Simulation summary

Crystal; Case; Method; Remark; Energy of the activated complex relative to the reactant in the gas phase [eV]
reaction Mo(C6H6)2* → Mo(cyclo[CCHCHCHCHCH])(C6H6)* + H* on Mo(110) precovered with 4.6 H per nm²; 1.75 nm² cell; rev-vdW-DF2; "this method missed its lab check on clean surfaces' barriers; any barrier to entering the layer is left out"; -1.21